Calculated properties

1. TiPtS<sub>2</sub>Se<sub>2</sub> (P-3m1, no. 164), under 4.5 GPa pressure: GFN1-xTB (tight binding) (remark: doubtful: it relaxed to a cell whose proportions differ from the given one's by over 8%) lowest zone-center optical phonon frequency (negative if imaginary) 38.90 cm^-1
2. TiAl3 (Pmmm): optB88-vdW (remark: doubtful) Fermi velocity averaged over the Fermi surface 3.872 10⁵ m/s
3. Sc<sub>2</sub>Zn (Cmcm, no. 63): vdW-DF-cx density of states within about 0.2 eV of the Fermi energy 1.005 states/eV per atom
4. NaRbTe (F-43m, no. 216): WC cell volume per atom 42.2 Å³ per atom
5. elpasolite Cs<sub>2</sub>KCuF<sub>6</sub>: r2SCAN+rVV10 cell volume per atom 17.5 Å³ per atom
6. Li2Mg2TlGaO6 (C2): r2SCAN m<sub>h</sub>* (harmonic average over directions) 1.056 m_0
7. ZrTaSnS6 (P3m1), on the lattice of ZrTaSnSe6: HSE06+D3(BJ) computed bandgap energy 0.00 eV
8. Pt<sub>8</sub>AgAu (P2/m, no. 10): r2SCAN mass density 19.82 g cm⁻³, average nearest-neighbour interatomic distance 2.775 angstrom, lattice parameter along the a axis 4.821 angstrom, length of lattice vector b 2.775 angstrom, lattice parameter c 11.79 angstrom, angle β between the conventional lattice vectors a and c 97.94 °